Calculated properties

DFT-r2SCAN run on Hf2Ti6CN3 [C2/m] finished: a-axis lattice constant = 10.14 Å, lattice constant b = 6.226 Å, unit-cell edge length c = 5.061 Å, D_calc = 7.264 g/cm^3, mean nearest-neighbour distance = 2.114 Å, β (conventional cell) = 92.20 degrees
DFT-PBEsol run on Au6CdZrSe6 [R3] finished: computed band gap = 0.4 eV
DFT-PBE run on Ti₃Ca₂BaO₉ [#65] finished: electron effective mass = 0.57 m_0
PBEsol+D3(BJ) run on SnAuLi₂ [#216], +2.4% biaxial strain in the (111) plane finished: electronic density of states near the Fermi level (within about 0.2 eV) = 0.263 states/eV per atom, mean Fermi velocity ⟨v_F⟩ = 10.14 10⁵ m/s
DFT (LDA) run on BN [#42], +4.5% biaxial strain in the (010) plane, other dimensions held finished: E(ε) − E(0) = 110.5 meV/atom, direction-averaged in-plane stress σ_ip (positive for tension) = 41.24 GPa
DFT (LDA) run on AlGa₂P₃ [#156] finished: a-axis lattice constant = 3.827 Å, unit-cell edge length c = 9.373 Å, D_calc = 3.622 g/cm^3, mean nearest-neighbour distance = 2.340 Å
SevenNet-l3i5 (machine-learned potential) run on AlNO₄ [#154] finished: C44 = 46.52 GPa
PW91+U run on MnGaSr₂O₅F [#47] (remark: not the ground state; doubtful) finished: electronic density of states near the Fermi level (within about 0.2 eV) = 0.107 states/eV per atom, spin polarization P close to the Fermi level = 18.91 %
SevenNet-0 (machine-learned potential) run on Zr₃NbC₂Ge₂ [#35] (remark: without LO-TO splitting) finished: highest-frequency Γ mode without LO–TO splitting = 663 1/cm
PBE+U run on CrPd₂O₄ [#227] finished: E_f = -1.0 eV atom⁻¹
DFT-PBE run on Ge₂TiSnO₆ [#160] finished: atomic volume = 13 Å³/atom
PET-OMAD-S (machine-learned potential) run on Mg2Zn2STe3 [Pm] (remark: without LO-TO splitting) finished: highest-frequency Γ mode without LO–TO splitting = 313 1/cm
DFT (LDA) run on Al2AsP [P-4m2], +1.5% uniaxial strain along [001] finished: mean ε_trans = -0.495 %
rev-vdW-DF2 run on AsMnO3 [I4mm], on the lattice of SbMnO3 finished: total magnetic moment per atom = 0.2 μB/atom
PET-OMat-S (machine-learned potential) run on Ru₃NiSi₈ [#221] finished: atomic volume = 15 Å³/atom
DFT-r2SCAN run on antifluorite Be₂C, -2.25% uniaxial strain along [111] finished: a-axis lattice constant = 4.297 Å, D_calc = 2.516 g/cm^3, mean nearest-neighbour distance = 1.826 Å, shortest Be nearest-neighbour distance = 1.826 Å, distance from beryllium to the furthest atom in its first coordination sphere = 1.872 Å, mean ε_trans = 0.268 % [lab value: unstrained Be2C (CaF2 type, Fm-3m): a = 4.33 Å; unstrained Be2C (Fm-3m): density 2.44 g/cm³ (given as specific gravity)]
DFT-PBE run on ZnCaO₂ [#115], +1.5% biaxial strain in the (001) plane finished: computed band gap = 1.0 eV
DFT (LDA) run on AlInO₃ [#167] finished: atomic volume = 10 Å³/atom
DFT-HSE06 run on cubic perovskite KNiF3 [Pm-3m], +3% biaxial strain in the (001) plane finished: total magnetic moment per atom = 0.0 μB/atom
DFT-PBE run on BiPb [#12], -1% uniaxial strain along [100] finished: electronic density of states near the Fermi level (within about 0.2 eV) = 0.557 states/eV per atom, E(ε) − E(0) = 0.016 meV/atom, uniaxial tensile stress (negative in compression) = -0.116 GPa
DFT-PBEsol run on V₂FeO₆ [#12] finished: E_f = -2.1 eV atom⁻¹ [lab value: V2FeO6 (phase not stated): formation enthalpy -1899 kJ/mol (298 K)]
PET-MAD-S 1.6 (machine-learned potential) run on PbAgAu₄La₂ [#166], -1% biaxial strain in the (10-10) plane finished: atomic volume = 23 Å³/atom
PBE+D3(BJ) run on TaPt3S6Se2 [P2/m], -2% biaxial strain in the (100) plane finished: a-axis lattice constant = 5.367 Å, lattice constant b = 3.491 Å, unit-cell edge length c = 11.96 Å, D_calc = 8.276 g/cm^3, mean nearest-neighbour distance = 2.420 Å, shortest Pt nearest-neighbour distance = 2.368 Å
WC run on TiH [#131], at 10 GPa finished: electronic density of states near the Fermi level (within about 0.2 eV) = 0.540 states/eV per atom, mean Fermi velocity ⟨v_F⟩ = 2.481 10⁵ m/s